Computed values

Hf2S [P-3m1], (11-20) surface, 5.1 Å film by r²SCAN+SOC (remark: doubtful: it includes the strain energy of another functional's geometry) => surface energy 1.82 J/m2
(100) tetragonal SrMg₂PtSi surface [I4mm], film thickness 11.0 Å by HSE06 (remark: doubtful: it includes the strain energy of another functional's geometry) => surface energy 1.09 J/m2